Simulation summary

According to RPBE on r2SCAN geometries, the recoil ejection of SiH from the surface of Si(110), with one H on each top Si atom (kick along the outward normal to the group SiH as a whole, which has 3 Si-Si bonds to the surface and whose Si lies 1.22 Å below the highest atom, 1.25 nm² cell at 0 K) (remark: the same calculation in r2SCAN missed its lab check on differences between elements' cohesive energies) has a rigid separation energy of neutral SiH from the surface (no atoms relaxed) of 6.56 eV.

According to PBEsol on r2SCAN geometries, the recoil ejection of F from the surface of initially clean Cu(111) with 1.5 F atoms added per nm² (0.66 nm² slab at 0 K, outermost F launched along the outward normal, 3 bonds to substrate Cu) (remark: the same calculation in r2SCAN missed its lab check on differences between elements' cohesive energies) has an unrelaxed removal energy of neutral F (all atoms fixed) of 4.41 eV.